DFT results

crystal	symmetry	method	remark	average band velocity magnitude at E_F [10⁵ m/s]
trigonal GaAlNSb	P3m1	r2SCAN	doubtful	8.701